Calculated properties

PET-MAD-S 1.6 (machine-learned potential) run on cubic ScYIr₄ (F4̄3m) finished: longitudinal sound speed in the polycrystalline material = 4.418 km/s, S-wave velocity of the polycrystalline material = 2.276 km/s, elastic Debye temperature θD = 293.4 K
DFT (PBEsol) run on monoclinic Ta₄ZrNbC₂N₄ (Cm) finished: longitudinal sound speed in the polycrystalline material = 6.427 km/s, S-wave velocity of the polycrystalline material = 3.550 km/s, elastic Debye temperature θD = 517.7 K
DFT (PBEsol) run on orthorhombic V₃Cr₇W₂ (Immm) finished: longitudinal sound speed in the polycrystalline material = 6.529 km/s, S-wave velocity of the polycrystalline material = 3.430 km/s, elastic Debye temperature θD = 494.1 K
DFT (PBEsol) run on orthorhombic CaLuGaSi (Amm2) finished: longitudinal sound speed in the polycrystalline material = 4.698 km/s, S-wave velocity of the polycrystalline material = 2.827 km/s, elastic Debye temperature θD = 332.0 K
DFT (r2SCAN) run on orthorhombic InGaAl₂Sb₄ (Amm2) finished: longitudinal sound speed in the polycrystalline material = 4.311 km/s, S-wave velocity of the polycrystalline material = 2.456 km/s, elastic Debye temperature θD = 259.4 K
DFT (PBEsol) run on Ba2Cu2In (Immm) finished: longitudinal sound speed in the polycrystalline material = 3.004 km/s, S-wave velocity of the polycrystalline material = 1.564 km/s, elastic Debye temperature θD = 174.4 K
DFT (PBEsol) run on trigonal Rh₃Mg₂In (P3̄m1) finished: longitudinal sound speed in the polycrystalline material = 5.353 km/s, S-wave velocity of the polycrystalline material = 2.944 km/s, elastic Debye temperature θD = 394.6 K
DFT (PBEsol) run on cubic LuZrRu₂ (Fm3̄m) finished: longitudinal sound speed in the polycrystalline material = 4.950 km/s, S-wave velocity of the polycrystalline material = 2.621 km/s, elastic Debye temperature θD = 337.5 K
SevenNet-0 (machine-learned potential) run on Mg2PbO4 (Fd-3m) finished: longitudinal sound speed in the polycrystalline material = 5.193 km/s, S-wave velocity of the polycrystalline material = 2.578 km/s, elastic Debye temperature θD = 371.6 K
DFT (PBEsol) run on monoclinic Fr₂Rb₂CuAg₃Te₄ (Cm) finished: longitudinal sound speed in the polycrystalline material = 2.839 km/s, S-wave velocity of the polycrystalline material = 1.606 km/s, elastic Debye temperature θD = 163.5 K
DFT (PBEsol) run on rhombohedral CsK₂Al₃Bi₃H₃ (R3) finished: longitudinal sound speed in the polycrystalline material = 3.038 km/s, S-wave velocity of the polycrystalline material = 1.770 km/s, elastic Debye temperature θD = 194.6 K
N12 run on half-Heusler HfIrBi finished: longitudinal sound speed in the polycrystalline material = 3.965 km/s, S-wave velocity of the polycrystalline material = 2.082 km/s, elastic Debye temperature θD = 249.1 K
DFT (PBEsol) run on tetragonal Ba₂AlGa₃Te₈ (P4̄2m) finished: longitudinal sound speed in the polycrystalline material = 2.829 km/s, S-wave velocity of the polycrystalline material = 1.606 km/s, elastic Debye temperature θD = 164.7 K
DFT (PBEsol) run on orthorhombic Al₂Ga₃N₄P (Imm2) finished: longitudinal sound speed in the polycrystalline material = 7.656 km/s, S-wave velocity of the polycrystalline material = 4.318 km/s, elastic Debye temperature θD = 615.9 K
DFT (PBEsol) run on monoclinic Al₄N₃P (Pm) finished: longitudinal sound speed in the polycrystalline material = 9.336 km/s, S-wave velocity of the polycrystalline material = 5.215 km/s, elastic Debye temperature θD = 745.1 K
DFT (PBEsol) run on ScRh3C (Pm-3m) finished: longitudinal sound speed in the polycrystalline material = 6.390 km/s, S-wave velocity of the polycrystalline material = 3.313 km/s, elastic Debye temperature θD = 466.5 K